| Formula | Space group | System | Method | Result |
|---|---|---|---|---|
| monoclinic ZrO2 | P21/c | N_O–Sc_Zr pair, charge +1, spin 1/2, on the O site with 3 Zr at a mean 2.09 Å, about C1 symmetry, nucleus: Zr with 6 O at 2.06 to 2.27 Å and 1 N at 2.25 Å, 2.25 Å from the atom with the most spin | PBEsol on HSE06 geometries | quadrupolar coupling constant of ⁹¹Zr 20.1 MHz; net spin within the atom's Voronoi cell -0.001 electrons |
| ordered Hf0.5Zr0.5O2 | Pc | Al_Hf–N_O pair, polar orthorhombic phase, Hf and Zr in alternate (001) planes, charge +1, spin 1/2, on the O site with 2 Hf and 1 Zr at a mean 2.11 Å, about C1 symmetry, nucleus: Zr with 6 O at 2.03 to 2.22 Å and 1 N at 2.36 Å, 2.36 Å from the atom with the most spin | HSE | quadrupolar coupling constant of ⁹¹Zr -30.7 MHz; asymmetry parameter η 0.70; net spin within the atom's Voronoi cell -0.009 electrons; net s-electron spin within the atom's projector augmented-wave sphere -0.002 electrons; d contribution to the site's PAW-sphere spin magnetisation -0.007 electrons |